r2SCAN+rVV10 gives a (0001)-oriented surface of YScO2 (R-3m, #166) a surface formation energy of 1.33 J/m2.
r2SCAN+rVV10 predicts that the (110) surface of LaEuMg4 (F-43m) has a surface formation energy of 0.95 J/m2.
r2SCAN gives a (211)-oriented surface of Zr4Pt2N (Fd-3m, #227) a surface formation energy of 2.14 J/m2.
r2SCAN predicts that the (110) surface of V3W3B8 (Pmm2) has a surface formation energy of 2.67 J/m2.
optB88-vdW predicts that a (0001)-oriented surface of Bi2GaSe4 (R-3m, #166) has a surface formation energy of 0.19 J/m2.
r2SCAN+rVV10 gives a (01-12)-oriented surface of KSbTe2 (R-3m, #166) a surface formation energy of 0.35 J/m2.
r2SCAN gives the (20-1) surface of GeSi2As3 (C2/m) a surface formation energy of 0.04 J/m2.
r2SCAN gives a (121)-oriented surface of PtS (P4_2/m, #84) a surface formation energy of 1.07 J/m2.
RPBE gives a (110)-oriented surface of BiNiSe (P2_13, #198) (no spin) a surface formation energy of 0.35 J/m2.
LDA gives a (110)-oriented surface of La4Ni3Ir (Pmm2, #25) (no spin) a surface formation energy of 1.06 J/m2.
r2SCAN gives the (111) surface of pyrochlore Lu2Hf2O7 (Fd-3m) a surface formation energy of 0.97 J/m2.
r2SCAN predicts that a (22-1)-oriented surface of Ca15PbGe16O48 (Cm, #8) has a surface formation energy of 1.30 J/m2.
r2SCAN predicts that the (21-31) surface of C40 NbSi2 (P6222) has a surface formation energy of 2.18 J/m2.
r2SCAN predicts that a (021)-oriented surface of La24ScIn7O48 (Cm, #8) has a surface formation energy of 0.80 J/m2.
r2SCAN+rVV10 gives a (01-12)-oriented surface of CdZrF6 (R-3, #148) a surface formation energy of 0.45 J/m2.
r2SCAN predicts that a (111)-oriented surface of Pb16Tm7ScSb8O48 (C2, #5) has a surface formation energy of 1.11 J/m2.
r2SCAN predicts that the (130) surface of Cd4ZnS5 (I-4) has a surface formation energy of 0.63 J/m2.
r2SCAN+rVV10 gives a (10-11)-oriented surface of ordered Hf0.25Ti0.75 (P6_3/mmc, #194) a surface formation energy of 2.37 J/m2.
r2SCAN predicts that a (130)-oriented surface of TiNbOs (Cmcm, #63) has a surface formation energy of 3.03 J/m2.
r2SCAN gives a (111)-oriented surface of Ag7PbCr8Hf8S32 (Fmm2, #42) a surface formation energy of 0.64 J/m2.
r2SCAN gives a (150)-oriented surface of TiReB (Cmcm, #63) a surface formation energy of 3.43 J/m2.
r2SCAN gives a (3-1-21)-oriented surface of Y3BiO6 (R-3, #148) a surface formation energy of 1.05 J/m2.
r2SCAN predicts that a (110)-oriented surface of Al2Sn(BO3)2F2 (I4_1/amd, #141) has a surface formation energy of 0.97 J/m2.
r2SCAN predicts that a (001)-oriented surface of Hf3P (P4_2/n, #86) has a surface formation energy of 2.06 J/m2.
r2SCAN gives a (112)-oriented surface of ordered AlSb0.5P0.5 (I-42d, #122) a surface formation energy of 0.95 J/m2.
r2SCAN gives the (111) surface of Ba7VW8O32 (P1) a surface formation energy of 0.50 J/m2.
r2SCAN gives the (011) surface of Ti3Mo3B4 (Amm2) a surface formation energy of 3.33 J/m2.
r2SCAN predicts that the (001) surface of Ba2(O2)F2 (C2/m) has a surface formation energy of 0.37 J/m2.
r2SCAN predicts that a (10-1)-oriented surface of RhSi29N40 (Pm, #6) (remark: may be polar) has a surface formation energy of 2.41 J/m2.
r2SCAN gives a (331)-oriented surface of ordered In0.875Al0.125P (F-43m, #216) (remark: may be polar) a surface formation energy of 0.93 J/m2.
r2SCAN gives a (100)-oriented surface of CoPd (P4/mmm, #123) a surface formation energy of 1.97 J/m2.
r2SCAN gives a (100)-oriented surface of Sr16Si7O29(NO3) (P1, #1) a surface formation energy of 0.89 J/m2.